Computed values

| Crystal | Case | Method | Remark | Transition level below conduction band (+1/-1, between each charge's most stable site, counting only the hydride at -1) [eV] | Transition level below conduction band (+1/-1, between each charge's most stable site) [eV] |
|---|---|---|---|---|---|
| H_i in a melt-quenched a-InGaZnO4 model, dT/dt = -3 K/ps during the quench | 168-atom cell, configuration 2 | HSE06 (relaxed in HSE06) | a learned potential made the glass; not checked against measurements; the RPA puts such levels lower in energy | -0.91 | -0.69 |